Computed values

Within r²SCAN, the full screw dislocation in AlSb [F-43m] (Burgers vector 1/2⟨110⟩, line along ⟨110⟩, core structure: glide set, reconstructed with a double period, dipole array with cores 21 Å apart) (remark: not checked against measurements) is found to have a minimum aluminum-antimony bond length at the dislocation core of 2.62 Å, a maximum Al–Sb bond length at the dislocation core of 2.82 Å, a Sb-Sb bond length at the dislocation core of 3.00 Å and an Al-Al bond length at the dislocation core of 2.72 Å.